SrCaPt2Cd [Imm2] | HISS+SOC | theoretical band-gap energy: 0.00 eV
BaIr2Sb2 [I4/mmm] | PET-OMat-S (machine-learned potential) | G_Hill: 22.52 GPa | modulus of elasticity (Hill average): 59.91 GPa | elastic stiffness constant C11: 113.9 GPa | elastic stiffness constant C12: 65.04 GPa | elastic stiffness constant C13: 51.62 GPa | elastic stiffness constant C33: 49.66 GPa
Ta3W2 [I4/mmm], on the lattice of Ta3Nb2 | r2SCAN | (ρλ)_c: 10.63 10⁻¹⁶ Ω m²
CdHg2Te3 [Cmc2_1] | PET-MAD-S 1.6+D3(BJ) (machine-learned potential) | lowest Γ-point phonon frequency excluding acoustic modes (imaginary reported as negative): 18.73 cm⁻¹
YClI2 [C2/m] | rVV10 | theoretical band-gap energy: 2.50 eV
PtAgCu6 [P4/mmm] | r2SCAN-L | V/N: 13.1 Å3/atom
Mo2SbP [Pmn2_1] | AM05 | V/N: 16.5 Å3/atom
TlCdInCl6 [P312], on the lattice of TlHgInCl6 | HSE06 | theoretical band-gap energy: 4.40 eV
Ga2AlP2Sb [P3m1], at 1.5 GPa | HSEsol | theoretical E_g^dir: 0.530 eV
BaAlGaSe4 [Ama2], -1.5% uniaxial strain along [001] | r2SCAN | theoretical E_g^dir: 2.949 eV
Ga3AlNAs3 [Pmm2] | r2SCAN | V/N: 19.4 Å3/atom
tetragonal ZnP2, +2% biaxial strain in the (001) plane | r2SCAN (remark: without LO-TO splitting) | highest Γ-point phonon frequency: 471 cm⁻¹
Li2AgCl3 [Immm] | PBEsol | V/N: 18.4 Å3/atom
ScNi4In [Cmmm] | optB86b-vdW | V/N: 14.4 Å3/atom
Cs3ClBr2 [P-3m1] | rSCAN | formation energy: -2.10 eV atom⁻¹
LiZnNO4 [I-4] | SevenNet-l3i5+D3(BJ) (machine-learned potential) | elastic stiffness constant C44: 30.51 GPa | Voigt-Reuss-Hill Poisson ratio ν_VRH: 0.339 | longitudinal acoustic velocity (polycrystalline average): 5.723 km s⁻¹ | speed of sound (shear waves, polycrystal): 2.827 km s⁻¹ | Debye temperature Θ_D from the average sound velocity: 428.6 K
WAgGa [P4/nmm] | HSE12 | V/N: 16.2 Å3/atom
InAlN2 [P-4m2] | GW (G0W0 from PBE) | theoretical E_g^dir: 2.095 eV [lab value: Al0.5In0.5N (alloy, wurtzite, P63mc): optical gap = 2.56 eV (film, sputtered on sapphire, degenerate n-type 10^20-10^21 cm-3, Burstein-Moss shifted)]
Be3Cd2Zn2Te7 [R3m] | PBEsol (remark: doubtful) | ε_∞ (isotropic average): 8.393 | directionally averaged lattice thermal conductivity κ_L at 300 K: 6.760 W/(m K) | κ_L perpendicular to c at 300 K: 7.892 W/(m K) | lattice thermal conductivity in the c direction at 300 K: 4.495 W/(m K) | Tr(κ_L)/3 at 300 K with zero isotopic mass variance: 7.109 W/(m K) | polarization-averaged long-wavelength refractive index: 2.897
Sn3MnO [Pm-3m] | PBEsol | incompressibility: 66 GPa
HfPtGa [P6_3/mmc] | r2SCAN+SOC | D(E) averaged from about 0.2 eV below to about 0.2 eV above E_F: 0.582 states/eV per atom
TiRuRhAl [P4mm] | HSE06 | theoretical band-gap energy: 0.00 eV
IrIn2 [P4/mmm] | AM05 | incompressibility: 112 GPa
AgCu2Al4 [I4/mmm] | HSE06 | D(E) averaged from about 0.2 eV below to about 0.2 eV above E_F: 0.256 states/eV per atom